RPBE + transition-state theory with r2SCAN vibrations predicts that Al₃Hf [I4/mmm] (D0_22 structure, 0.2 at.% excess Hf) (remark: the same calculation in r2SCAN missed its lab check on diffusion in compounds; a lower path may exist) has an E_a of Hf net-transport diffusivity (not tracer) at 300 °C, ⊥ c of 2.59 eV, a common logarithm of the basal-plane net-transport diffusivity (not the tracer value) of hafnium in cm²/s at 100 °C of -38.8, a common logarithm of the basal-plane net-transport diffusivity (not the tracer value) of hafnium in cm²/s at 300 °C of -26.7 and a common logarithm of the basal-plane net-transport diffusivity (not the tracer value) of hafnium in cm²/s at 400 °C of -23.3.